Computed values

## SiS2 (P63/mmc)
DFT-LDA results
remark: doubtful: it includes the strain energy of another functional's geometry
structural energy difference relative to the Ibam form: 437.2 meV per atom